Calculated properties

When anatase-phase TiO2 (film orientation: (101), biaxial strain: +0.5%, SG: C2/m, axes: ideal anatase cell, T: 0 K, single domain, constant strain) is calculated with r2SCAN+rVV10 with PBEsol's Born charges and ε∞ (remark: this method missed its lab check), the mean static permittivity is 49.3, the static permittivity normal to the film is 51.4, the static permittivity along a is 56.1, the static permittivity along b is 63.7 and the static permittivity along c is 28.1. When the product complex of the gas-phase reaction MoOCl4 + Si(OCH3)(OSiH3)3 → MoO(OSi(OSiH3)3)Cl3 + CH3Cl (singlet; second reactant: a molecular model of a methoxy group; surface modeled: silica) is calculated with r2SCAN-D4//ωB97X-D3(BJ) (remark: not checked against measurements), the enthalpy at 298 K relative to the separated reactants is -75.6 kJ/mol. When tricarbonyl(trimethylenemethane)ruthenium adsorbed on a full inhibitor layer of hexanethiol (bound by HexSH → C6H13S* + ½ H2; 6.1 per nm²), less one molecule per cell, on clean (111) facet of Cu (supercell area 1.48 nm², p_gas = 10 Pa) is calculated with transition-state theory on optB88-vdW//r2SCAN+rVV10 (remark: not checked against measurements; with estimated vibrations), the log10 of the equilibrium fractional coverage by the intact molecule, ignoring reactions (250 °C) is -7.2. When CH2(a) → CH(a) + H(a) on the Ir(111) surface with a preadsorbed carbon density of 3.9 atoms/nm² (periodic surface cell of 1.03 square nanometres) is calculated with harmonic transition-state theory on optB88-vdW//rev-vdW-DF2 (remark: the same calculation in rev-vdW-DF2 missed its lab check on clean surfaces' barriers; the layer rearranges into a lower form than its reference; the search may have missed a lower arrangement of the layer), the log10 of the backward rate constant in s⁻¹ (300 °C, per site at unit coverages) is 8.4. We ran r2SCAN+rVV10 on HCl on a TiN(111) slab whose next N layer is fully exchanged for O (not dissociated, surface concentration 1.08E14 cm-2) (remark: not checked against measurements; an idealized termination) and found that its adsorption energy (negative if bound) is -0.19 eV. We ran r2SCAN+rVV10 on the (11-20) 180° domain wall in wurtzite Al0.583Ga0.417N (inversion domain boundary of armchair type, one random atomic arrangement on 240 sites, no configurational averaging) and found that its mean bond length of Al (inside a domain) is 1.891 Å, its mean bond length of Ga (inside a domain) is 1.942 Å, its mean bond length of Al (at the wall) is 1.884 Å and its mean bond length of Ga (at the wall) is 1.937 Å. When I2* → 2 I* on Si-terminated IrSi(011) (b < a < c setting) is calculated with RPBE//rev-vdW-DF2 (remark: not checked against measurements), the reaction energy (each species adsorbed separately) is -1.72 eV. When gaseous WO2F2⁻ (doublet, anion of: difluorodioxotungsten) is calculated with ωB97X-D3(BJ), the Hirshfeld charge on the W atom is 0.58 e, the Hirshfeld charge on each O atom is -0.47 e, the Hirshfeld charge on each F atom is -0.33 e, the Hirshfeld spin population on the W atom is 0.85, the Hirshfeld spin population on each O atom is 0.01 and the Hirshfeld spin population on each F atom is 0.07.